DFT results

RPBE//r2SCAN+rVV10 run on amorphous SiO2 with a surface concentration of 1.4 free –OH sites/nm², etch step (*O)2SiF2 + HCl(g) → (*O)SiClF2 + *OH (HCl breaking the Si-O back bond; once the site has reacted with 1 HF), Si site with initial bond lengths Si-F 1.58, 1.58 Å and Si-O 1.59, 1.61 Å, breaking the 1.59 Å bond, 1.45 nm² cell (remark: not checked against measurements; one patch of a glass that a learned potential made; one site of one small amorphous model; the surface is metastable, as it has a lower form) finished: adsorption energy E_ads before reaction (negative = exothermic) = 0.22 eV, reaction energy from separated reactants to product = 0.93 eV, product energy relative to the separated reactants at the best site found = -0.32 eV
rev-vdW-DF2//r2SCAN+rVV10 run on NH2/H-terminated GaN(10-10) (one NH2 per surface Ga, one H per surface N), reaction N-H* + GaCl3 → N-GaCl2* + HCl (first ligand exchange), lateral cell size 0.99 nm² (remark: not checked against measurements) finished: adsorption energy E_ads of the reactant (negative = exothermic) = -2.09 eV, energy of the separated products relative to the separated reactants = -0.83 eV, net energy change from isolated reactants to isolated products at the most favorable site examined = -1.15 eV, relative energy of the adsorbed product state before desorption (separated reactants = 0) = -2.36 eV, E_des of the gas-phase product = 1.53 eV
ωB97M-V//r2SCAN+rVV10 run on InN(0001) surface with hydrogen adatoms, reaction GaCl3(g) + H* → GaCl2* + HCl(g) (exchange with a surface group; the molecule's Cl atom bonds to the surface group's H atom, and the rest of the molecule stays on the surface) at a surface In atom, fractional H surface coverage 0.75, slab supercell with 1.30 nm² surface area per side (remark: not checked against measurements) finished: E_ads before reaction (negative = bound) = -1.68 eV, overall reaction energy, from separated reactants to separated products = -1.10 eV
RPBE//r2SCAN+rVV10 run on otherwise clean GaAs(111)A (2×2), reaction AsH2C(CH3)3(g) + CH3* → AsHC(CH3)3* + CH4(g) (exchange with a surface group; the molecule's H atom bonds to the surface group's C atom, and the rest of the molecule stays on the surface) at a surface Ga atom, neighbouring As atom carrying H, lateral cell area 1.66 nm² (remark: not checked against measurements) finished: E_ads before reaction (negative = bound) = -0.01 eV, overall reaction energy, from separated reactants to separated products = -0.64 eV, energy change from separated reactants to products still adsorbed on the surface = -0.53 eV, desorption energy of the gas-phase product = -0.11 eV
HSE06-D3(BJ)//r2SCAN+rVV10 run on clean (-111) face of m-HfO2, reaction MgCp2 → Mg(C5H5)* + C5H5* (dissociative adsorption), lateral cell size 1.31 nm² (remark: not checked against measurements) finished: adsorption energy E_ads of the reactant (negative = exothermic) = -1.14 eV, reaction energy relative to the separated reactants = -2.27 eV, ΔE_rxn relative to the separated reactants, best site found = -2.53 eV
HSE06-D3(BJ)//r2SCAN+rVV10 run on β-Si3N4(0001) slab with 6.0 NH2 and 6.0 NH surface sites per nm², reaction N-H* + Ta(NtBu)(NEt2)3 → N-Ta(NHtBu)(NEt2)3* (addition across a double bond), lateral cell size 1.50 nm² (remark: not checked against measurements) finished: adsorption energy E_ads of the reactant (negative = exothermic) = -1.09 eV, reaction energy relative to the separated reactants = 0.37 eV, ΔE_rxn relative to the separated reactants, best site found = -0.48 eV
r2SCAN+rVV10 run on Ge(100)-(2×1) with H-Ge-Ge-H surface dimers, reaction Ge-H* + TiCl4 → Ge-Cl* + TiHCl3 (ligand's swap with surface hydrogen), lateral cell area of 1.28 nm² (remark: not checked against measurements) finished: E_ads before reaction (negative = bound) = -0.43 eV, overall reaction energy, from separated reactants to separated products = 1.17 eV, energy change from separated reactants to products still adsorbed on the surface = 0.61 eV, desorption energy of the gas-phase product = 0.55 eV
RPBE//r2SCAN+rVV10 run on bare GaAs(110), reaction PH3(g) → PH2* + H* (dissociative adsorption; PH2 goes to the In atom and H to the As atom) at two bonded surface atoms (bare In and bare As), lateral cell area of 1.35 nm² (remark: not checked against measurements; the adsorbed state is at another site) finished: E_ads before reaction (negative = bound) = -0.16 eV
RPBE//r2SCAN+rVV10 run on bare AlN (11-20) surface, reaction Zn(C2H5)2(g) → ZnC2H5* + C2H5* (dissociative adsorption; ZnC2H5 goes to the N atom and C2H5 to the Al atom) at two bonded surface atoms (bare Al and bare N), lateral cell size 1.07 nm² (remark: not checked against measurements) finished: adsorption energy E_ads of the reactant (negative = exothermic) = -0.52 eV
rev-vdW-DF2//r2SCAN+rVV10 run on hydroxylated rutile SnO2(110) with 4.7 terminal and 4.7 bridging OH groups per nm², reaction O-SnMe3* + H2O → O-SnMe2(OH)* + CH4 (co-reactant's ligand exchange; following O-H* + SnMe4 → O-SnMe3* + CH4; the grafted Sn is bonded to one O of the surface), lateral cell area of 1.29 nm² (remark: not checked against measurements; sensitive to the slab's thickness) finished: E_ads before reaction (negative = bound) = -0.70 eV
rev-vdW-DF2//r2SCAN+rVV10 run on 4H-SiC(0001), with one H on each top Si atom, etch step (*C)3Si• + CHF3(g) → (*C)3SiF + CHF2(g) (the dangling bond taking F from CHF3), 0.98 nm² cell (remark: not checked against measurements; on the hexagonally stacked one of this polytype's two terraces) finished: adsorption energy E_ads before reaction (negative = exothermic) = -0.13 eV, energy of the separated products relative to the separated reactants = -1.03 eV, relative energy of the adsorbed product state (separated reactants = 0) = -1.16 eV, desorption energy E_des of the volatile product = 0.13 eV
RPBE//r2SCAN+rVV10 run on Si(100)-(2×1), with one Cl on each dimer atom, etch step (*Si)2(*SiCl)SiCl + CF3(g) → (*Si)(*SiCl)SiCl(CF3) + *Si• (CF3• breaking the Si-Si back bond), 1.18 nm² cell (remark: not checked against measurements) finished: adsorption energy E_ads before reaction (negative = exothermic) = 0.07 eV, reaction energy from separated reactants to product = 0.94 eV
rev-vdW-DF2//r2SCAN+rVV10 run on SnF4(001), ligand transfer F* + Ga(CH3)3 → CH3* + GaF(CH3)2, which hands CH3 to a top Sn atom (originally bonded to 6 F), 1.65 nm² cell (remark: not checked against measurements; its electronic state is in doubt) finished: E_ads before reaction (negative = bound) = -0.45 eV
rev-vdW-DF2//r2SCAN+rVV10 run on Si0.5Ge0.5(100) with Si–Ge heterodimers capped by OH at Si and H at Ge, on alternate sides of the row, etch step (*GeH)(*Si)2Si(OH) + HF(g) → (*Si)2SiF(OH) + *GeH2 (HF breaking the Si-Ge dimer bond), before the step the site Si has bonds of 1.66 (to O), 2.35 and 2.37 (to Si) and 2.47 Å (to Ge), 1.22 nm² slab cell (remark: not checked against measurements; one random arrangement of the alloy) finished: E_ads before reaction (negative = bound) = -0.64 eV, reaction energy from the separated reactants to the product = -1.39 eV
ωB97M-V//r2SCAN+rVV10 run on α-AlF3(01-12) with an added AlF3 monomer, ligand transfer F* + Al(CH3)3 → CH3* + AlF(CH3)2, which hands CH3 to the added Al atom (originally bonded to 5 F; already with 2 CH3 in place of as many F), A = 1.92 nm² per surface cell (remark: not checked against measurements) finished: E_ads before reaction (negative = bound) = -1.93 eV, ΔE_rxn (separated reactants → separated products, lowest-energy surface configuration found) = 0.83 eV
ωB97M-V//r2SCAN+rVV10 run on hydroxylated bixbyite In2O3(111) with 3.4 bridging OH/nm², reaction O-H* + InMe2Cl → O-InMeCl* + CH4 (first ligand exchange), lateral cell area of 1.78 nm² (remark: not checked against measurements) finished: E_ads before reaction (negative = bound) = -2.21 eV, overall reaction energy, from separated reactants to separated products = -2.09 eV, energy change from separated reactants to products still adsorbed on the surface = -2.21 eV, desorption energy of the gas-phase product = 0.12 eV
r2SCAN+rVV10 run on TiN(111) with a full monolayer of NH in the next-layer N positions, reaction N-H* + TiBr4 → N-TiBr3* + HBr (first ligand exchange), lateral cell area of 0.93 nm² (remark: not checked against measurements) finished: E_ads before reaction (negative = bound) = -1.24 eV, overall reaction energy, from separated reactants to separated products = -0.14 eV, reaction energy for the lowest-energy site found, between separated reactants and separated products = -0.91 eV, energy change from separated reactants to products still adsorbed on the surface = -0.67 eV, desorption energy of the gas-phase product = 0.53 eV
HSE06-D3(BJ)//r2SCAN+rVV10 run on (110)-oriented MgF2 surface, ligand transfer F* + SiCl(CH3)3 → Cl* + SiF(CH3)3, which hands Cl to a top Mg atom (originally bonded to 5 F), A = 1.58 nm² per surface cell (remark: not checked against measurements) finished: E_ads before reaction (negative = bound) = -1.09 eV, reaction energy with products still adsorbed, relative to the separated reactants = -0.74 eV
r2SCAN+rVV10 run on hydroxylated wurtzite ZnO (10-10) with terminal OH, bridging OH and H2O densities of 3.0, 3.0 and 3.0 nm⁻² respectively, reaction O-H* + SiCl4 → O-SiCl3* + HCl (first ligand exchange), lateral cell area of 1.34 nm² (remark: not checked against measurements) finished: E_ads before reaction (negative = bound) = -0.76 eV, reaction energy for the lowest-energy site found, between separated reactants and separated products = -0.78 eV, energy change from separated reactants to products still adsorbed on the surface = -0.19 eV
r2SCAN+rVV10 run on clean Pt(111), reaction WF6 → WF5* + F* (dissociative adsorption), lateral cell area of 1.07 nm² (remark: not checked against measurements; its electronic state is in doubt) finished: E_ads before reaction (negative = bound) = -0.44 eV, reaction energy relative to the separated reactants = 0.44 eV, energy of the product at the best site found, relative to the separated reactants = 0.38 eV
rev-vdW-DF2//r2SCAN+rVV10 run on otherwise clean GaP(001)-2×4 with mixed dimers, reaction AsH3(g) + CH3* → AsH2* + CH4(g) (exchange with a surface group; the molecule's H atom bonds to the surface group's C atom, and the rest of the molecule stays on the surface) at a surface Ga atom, a neighbouring P bears H, 2.36 nm² cell (remark: not checked against measurements) finished: E_ads before reaction (negative = bound) = -0.45 eV, overall reaction energy, from separated reactants to separated products = -0.59 eV, energy change from separated reactants to products still adsorbed on the surface = -0.69 eV, desorption energy of the gas-phase product = 0.10 eV
rev-vdW-DF2//r2SCAN+rVV10 run on bare InP(110), etch step SF6(g) → 2 F (each on 1 In) + SF4 (near the surface, with no covalent bond to it) (SF6 breaking its S-F bond), 1.47 nm² cell (remark: not checked against measurements) finished: E_ads before reaction (negative = bound) = -0.22 eV
rev-vdW-DF2//r2SCAN+rVV10 run on hydroxylated (0001) surface of α-Al2O3 with a bridging OH density of 15.3 nm⁻², reaction Cr(CO)6 → Cr(CO)5* + CO (neutral ligand's displacement), lateral cell area of 1.37 nm² (remark: not checked against measurements) finished: E_ads before reaction (negative = bound) = -0.37 eV, overall reaction energy, from separated reactants to separated products = 0.68 eV, energy change from separated reactants to products still adsorbed on the surface = 0.48 eV, desorption energy of the gas-phase product = 0.20 eV
rev-vdW-DF2//r2SCAN+rVV10 run on clean InAs(001)-(2×4)β2, reaction PH2C(CH3)3(g) → PHC(CH3)3* + H* (dissociative adsorption; PHC(CH3)3 goes to the In atom and H to the As atom) at a threefold atom at the trench's edge and the dimer atom that it bears (bare In and bare As), lateral cell area of 2.96 nm² (remark: not checked against measurements) finished: E_ads before reaction (negative = bound) = -0.96 eV, reaction energy relative to the separated reactants = -0.47 eV
rev-vdW-DF2//r2SCAN+rVV10 run on bare (0001) surface of hexagonal La2O3, etch step HBr(g) → Br (on 2 La) + H (on 1 O), with the surface's La-O formed (HBr splitting its H-Br bond, starting over La and O), A = 1.20 nm² per surface cell (remark: not checked against measurements) finished: E_ads before reaction (negative = bound) = -0.27 eV, reaction energy from the separated reactants to the product = -1.82 eV
ωB97M-V//r2SCAN+rVV10 run on hydrogen-terminated Ge(001)-2×1 surface, reaction SiHCl3(g) + H* → SiHCl2* + HCl(g) (exchange with a surface group; the molecule's Si atom gives one of its own H atoms to the leaving group, and takes the surface's) at a surface Sn atom next to Ge, lateral cell area of 2.56 nm² (remark: not checked against measurements) finished: E_ads before reaction (negative = bound) = -0.39 eV, overall reaction energy, from separated reactants to separated products = 0.36 eV, energy change from separated reactants to products still adsorbed on the surface = 0.22 eV, desorption energy of the gas-phase product = 0.14 eV
HSE06-D3(BJ)//r2SCAN+rVV10 run on β-ZrF4 (-111) facet, ligand transfer F* + In(CH3)3 → CH3* + InF(CH3)2, which hands CH3 to a top Zr atom (originally bonded to 6 F), A = 1.80 nm² per surface cell (remark: not checked against measurements; a ligand has nearly transferred in the adsorbed state) finished: E_ads before reaction (negative = bound) = -0.87 eV
HSE06-D3(BJ)//r2SCAN+rVV10 run on otherwise clean AlSb(110), reaction H2(g) + Cl* → H* + HCl(g) (exchange with a surface group; the molecule's H atom bonds to the surface group's Cl atom, and the rest of the molecule stays on the surface) at a surface Al atom, a neighbouring Sb bears H, 1.61 nm² cell (remark: not checked against measurements; that state lies past the path's highest saddle) finished: E_ads before reaction (negative = bound) = -0.16 eV